Computed values

Q: What does HSE06 on r2SCAN geometries give for an In atom (neighbours O at 2.10, 2.13, 2.16, 2.25 and 2.39 Å; nearest metal Zn at 3.19 Å; 3.67 Å from the defect) at an O vacancy (charge +1; the missing O was bonded to 1 In, 1 Ga and 2 Zn; nearest metals Ga at 2.0 Å, In at 2.1 Å, Zn at 2.7 Å, Zn at 2.8 Å and In at 3.3 Å) in InGaZnO<sub>4</sub> (amorphous, low density, 4.75 g/cm³) (remark: not checked against measurements; a learned potential made the glass; this method's Ga and In couplings were 30 to 70% too small in two measured radicals; the isotropic part lacks core polarization; this form is never the stable one in HSE06)?
A: The isotropic hyperfine constant A<sub>iso</sub> of ¹¹⁵In is 768 MHz, the principal value of A(¹¹⁵In) with the smallest magnitude is 736 MHz, the principal ¹¹⁵In hyperfine coupling constant of intermediate magnitude is 740 MHz and the A<sub>max</sub>(¹¹⁵In) (hyperfine principal value of largest magnitude) is 826 MHz.

Task: estimate the HSE06 on r2SCAN geometries result for an In atom (neighbours O at 2.06, 2.09, 2.10, 2.20 and 2.26 Å; nearest metal Ga at 3.08 Å; 4.66 Å from the defect) at an O vacancy (charge +1; the missing O was bonded to 1 In and 2 Ga; nearest metals Ga at 1.6 Å, In at 2.1 Å, Ga at 2.8 Å, In at 3.4 Å and Ga at 3.5 Å) in amorphous In-Ga-O with In:Ga = 1:1 (remark: not checked against measurements; a learned potential made the glass; this method's Ga and In couplings were 30 to 70% too small in two measured radicals; the isotropic part lacks core polarization).
Answer: isotropic hyperfine constant A<sub>iso</sub> of ¹¹⁵In 127 MHz, principal value of A(¹¹⁵In) with the smallest magnitude 125 MHz, principal ¹¹⁵In hyperfine coupling constant of intermediate magnitude 125 MHz and A<sub>max</sub>(¹¹⁵In) (hyperfine principal value of largest magnitude) 133 MHz

Task: estimate the HSE06 on r2SCAN geometries result for an In atom (neighbours O at 2.12, 2.13, 2.18, 2.19, 2.25 and 2.43 Å; nearest metal Ga at 3.33 Å; 4.85 Å from the defect) at an O vacancy holding one H (charge 0; as H on metal; the missing O was bonded to 3 Ga and 1 Zn; nearest metals Ga at 1.7 Å, Ga at 1.9 Å, Ga at 2.5 Å, Zn at 2.7 Å and Ga at 3.6 Å) in In-Ga-Zn oxide (amorphous, 1:4:1 metal atomic ratio) (remark: not checked against measurements; a learned potential made the glass; it may ionize in a larger cell; this method's Ga and In couplings were 30 to 70% too small in two measured radicals; the isotropic part lacks core polarization; this form is never the stable one in HSE06).
Answer: isotropic hyperfine constant A<sub>iso</sub> of ¹¹⁵In 212 MHz, principal value of A(¹¹⁵In) with the smallest magnitude 208 MHz, principal ¹¹⁵In hyperfine coupling constant of intermediate magnitude 208 MHz and A<sub>max</sub>(¹¹⁵In) (hyperfine principal value of largest magnitude) 221 MHz

Q: What does LAK on r2SCAN geometries give for an In atom (neighbours O at 2.08, 2.08, 2.14, 2.18 and 2.29 Å; nearest metal In at 3.11 Å; 3.27 Å from the defect) at an O vacancy with one H 3.2 Å away (charge 0; as H on metal; the missing O was bonded to 4 In; the metals nearest to the vacant site are In at 1.9 Å, In at 2.0 Å, In at 2.4 Å, In at 3.8 Å and In at 3.8 Å) in amorphous In-Ga-O with In:Ga = 3:1 (remark: not checked against measurements; a learned potential made the glass; it may ionize in a larger cell; the isotropic part lacks core polarization; this form is never the stable one in HSE06)?
A: The isotropic hyperfine constant A<sub>iso</sub> of ¹¹⁵In is 171 MHz, the principal value of A(¹¹⁵In) with the smallest magnitude is 166 MHz, the principal ¹¹⁵In hyperfine coupling constant of intermediate magnitude is 166 MHz and the A<sub>max</sub>(¹¹⁵In) (hyperfine principal value of largest magnitude) is 180 MHz.

Task: estimate the HSE06 on r2SCAN geometries result for an In atom (neighbours O at 2.06, 2.06, 2.07 and 2.07 Å; nearest metal Zn at 3.03 Å; 2.27 Å from the defect) at an O vacancy (charge +1; the missing O was bonded to 2 In and 2 Zn; nearest metals Zn at 2.1 Å, In at 2.1 Å, Zn at 2.2 Å, In at 2.3 Å and Ga at 3.7 Å) in In-Ga-Zn oxide (amorphous, 5:1:6 metal atomic ratio) (remark: not checked against measurements; a learned potential made the glass; the structure isn't a minimum in HSE06; it may ionize in a larger cell; this method's Ga and In couplings were 30 to 70% too small in two measured radicals; the isotropic part lacks core polarization; this form is never the stable one in HSE06).
Answer: isotropic hyperfine constant A<sub>iso</sub> of ¹¹⁵In 319 MHz, principal value of A(¹¹⁵In) with the smallest magnitude 308 MHz, principal ¹¹⁵In hyperfine coupling constant of intermediate magnitude 310 MHz and A<sub>max</sub>(¹¹⁵In) (hyperfine principal value of largest magnitude) 339 MHz

Task: estimate the HSE06 on r2SCAN geometries result for an In atom (neighbours O at 2.06, 2.13, 2.15 and 2.23 Å; H at 1.93 Å; nearest metal Zn at 3.03 Å; 1.93 Å from the defect) at an O vacancy holding one H (charge 0; as H on metal; the missing O was bonded to 2 In and 2 Zn; nearest metals In at 2.0 Å, Zn at 2.1 Å, In at 2.2 Å, Zn at 2.2 Å and Zn at 3.5 Å) in In-Ga-Zn oxide (amorphous, 1:1:2 metal atomic ratio) (remark: not checked against measurements; a learned potential made the glass; this method's Ga and In couplings were 30 to 70% too small in two measured radicals; the isotropic part lacks core polarization; this form is never the stable one in HSE06).
Answer: isotropic hyperfine constant A<sub>iso</sub> of ¹¹⁵In 235 MHz, principal value of A(¹¹⁵In) with the smallest magnitude 221 MHz, principal ¹¹⁵In hyperfine coupling constant of intermediate magnitude 223 MHz and A<sub>max</sub>(¹¹⁵In) (hyperfine principal value of largest magnitude) 261 MHz